Calculated properties

1. HfGeZrTiO8 (space group Pm): MACE-MPA-0 (machine-learned potential) (remark: doubtful: the cell and its end members may not have kept one structure) mixing enthalpy with respect to P2/m Hf2ZrTiO8 and P2/m Ge2ZrTiO8 9.524 meV/atom